DFT results

[r2SCAN+rVV10] Ag_6 supported on the 0.5 ML (2×1) phase of O chemisorbed in the threefold hollows of Mo(110), energetically preferred 3D or upright adsorption geometry: minimum intra-cluster Ag-Ag bond length = 2.67 Å, d_min(O_surf) = 2.38 Å, Q_Bader of the cluster = 0.03 e, total Hirshfeld spin moment of the cluster = 0.0 μB, cluster/support interaction energy with the isolated cluster kept at its adsorbed geometry (positive for attraction) = 7.73 eV